Calculated properties

Sr$_{2}$PdHgO$_{4}$ [P4/mmm] by GGA-PBEsol → length of lattice vector a 3.887 angstrom, c lattice constant 9.369 angstrom, density 6.409 g/cc, average distance from each atom to its closest neighbor 2.140 angstrom
bulk Janus 3R-MoSSe, -2% uniaxial strain along [11-20] by GFN1-xTB (tight binding) → volume per atom 18 Å^3/atom
FePtPd$_{6}$ [P4/mmm] by RPBE → volume per atom 15 Å^3/atom
cubic sodium thioantimonate, at 1 GPa by r²SCAN → calculated minimum direct energy gap 2.391 eV
Pb$_{3}$ZrTi$_{2}$O$_{9}$ [Cmmm] by GGA-PBEsol (remark: doubtful) → reciprocal of the direction-averaged inverse hole effective mass 0.465 m_0
BaCuSnSe4 [I4mm] by GGA-PBEsol → volume per atom 27 Å^3/atom
CuAu-I ordered In$_{0.5}$Ga$_{0.5}$As, at 6 GPa by HSE → calculated band gap 1.3 eV [experiment: In0.5Ga0.5As (alloy): band gap = 0.8 eV (polycrystal, 100 K, direct, n = 5e16 to 2.5e18 cm-3, photoconductivity)]
MnCoPd [I4mm] by GGA-PBEsol → magnetization M 0.0 μ_B/atom
GaBNP [P$\bar{6}$m2] by r²SCAN+D3(BJ) → E$_{form}$ -0.2 eV per atom
ordered Ta$_{0.5}$Nb$_{0.5}$O$_{2}$ [Cmmm], at 2.5 GPa by GGA-PBE → volume per atom 12 Å^3/atom
Co4B3 [C2/c], -3% uniaxial strain along [010] by GGA-PBEsol → largest B–ligand distance in the first coordination shell 2.311 angstrom, average Poisson strain 0.986 %
calcium trisulfide [Pmm2] by GGA-PBEsol → E$_{form}$ -0.9 eV per atom
wurtzite aluminum antimonide [P6$_{3}$mc], started as Cmc21 by GGA-PBEsol → ΔE relative to the B1 phase -148.6 meV atom⁻¹
wurtzite aluminum nitride [P6$_{3}$mc], on the lattice of GaN by GGA-PBE → static dielectric constant ε$_{0}$ 10 [experiment: unstrained AlN (P63mc): static permittivity = 8.9]
double perovskite Sr$_{2}$ZnMoO$_{6}$ [I4/m] by GGA-PBEsol → direction-averaged optical dielectric constant 5.344, polarization-averaged long-wavelength refractive index 2.312, birefringence n$_{∥}$ − n$_{⊥}$ relative to the optic axis 0.000
BaCaYSbO$_{6}$ [F$\bar{4}$3m] by GGA-PBE → length of lattice vector a 8.392 angstrom, density 5.440 g/cc, average distance from each atom to its closest neighbor 2.209 angstrom
ScGaO$_{3}$ [Cm] by r²SCAN+D3(BJ) (remark: doubtful: it includes the strain energy of another functional's geometry) → E$_{form}$ -2.9 eV per atom
La$_{4}$Ti$_{3}$O$_{12}$ [R$\bar{3}$], -2.25% biaxial strain in the (0001) plane by GGA-PBEsol → length of lattice vector a 5.407 angstrom, c lattice constant 26.45 angstrom, density 6.629 g/cc, average distance from each atom to its closest neighbor 1.997 angstrom, shortest center-to-vertex distance in the O coordination polyhedron 1.850 angstrom, largest O–ligand distance in the first coordination shell 2.053 angstrom [experiment: unstrained La4Ti3O12 (12R, R-3): a = 5.551, c = 26.178 Å]
TiHf$_{2}$NbO$_{8}$ [P2], -0.75% uniaxial strain along [010] by vdW-DF-cx → maximum site-projected spin moment 0.406 Bohr magnetons
pyrochlore Y$_{2}$V$_{2}$O$_{7}$ by PBE+U → E$_{form}$ -3.2 eV per atom
Ru$_{2}$Ir$_{2}$Cu$_{3}$Al$_{7}$ [P4mm] by DFT-LDA (remark: doubtful: it includes the strain energy of another functional's geometry) → E$_{form}$ -0.6 eV per atom
BiSbTe$_{3}$, freestanding sheet, +0.8% biaxial strain in its plane by GGA-PBEsol → EA 4.5 eV
ordered WS$_{1.75}$Se$_{0.25}$ [P3m1], +0.8% uniaxial strain along [1-100] by PBE+D3(BJ) → volume per atom 18 Å^3/atom
B2 GaCo by GGA-PBE → density 8.928 g/cc, average distance from each atom to its closest neighbor 2.496 angstrom, length of lattice vector a 2.882 angstrom, ⟨d$_{NN}$⟩ (Ga site, 8-fold coordination) 2.496 angstrom [experiment: a = 2.882 Å (CsCl type)]
Ta$_{3}$Nb$_{3}$Ru$_{2}$C$_{4}$ [P$\bar{3}$m1], -2% uniaxial strain along [1-100] by MACE-MPA-0 (machine-learned potential) → strain-induced change in total energy 5.155 meV atom⁻¹, applied uniaxial stress (σ > 0 for tension) -6.230 GPa
ZrTa [R$\bar{3}$m] by r²SCAN+rVV10 (remark: doubtful: it includes the strain energy of another functional's geometry) → E$_{form}$ 0.3 eV per atom
ScBN$_{2}$ [P$\bar{6}$m2], on the lattice of AlBN2 by DFT-LDA (remark: doubtful) → density of states within about 0.4 eV of the Fermi energy 0.337 states/eV per atom
ordered Hg$_{0.5}$Zn$_{0.5}$Te [P$\bar{4}$m2], +3% biaxial strain in the (110) plane, other dimensions held by GGA-PBE → strain-induced change in total energy 13.84 meV atom⁻¹, ⟨σ$_{∥}$⟩ (tension positive) 2.161 GPa
HfPtSe$_{2}$Te$_{2}$ [Pm] by PBE+D3(BJ) → density of states within about 0.2 eV of the Fermi energy 0.238 states/eV per atom, polarization-averaged intraband plasma energy 1.781 eV
SnSSe, freestanding sheet by WC (remark: doubtful) → ionization potential (IP) 6.3 eV
BiCoO3 [R3c], +1% biaxial strain in the (0001) plane by GGA-PBEsol → length of lattice vector a 5.460 angstrom, c lattice constant 12.72 angstrom, density 9.580 g/cc, average distance from each atom to its closest neighbor 2.020 angstrom, shortest center-to-vertex distance in the Co coordination polyhedron 1.933 angstrom, largest Co–ligand distance in the first coordination shell 1.961 angstrom
Mg$_{2}$TiSiO$_{6}$ [R3] by r²SCAN+rVV10 → reciprocal of the direction-averaged inverse hole effective mass 1.607 m_0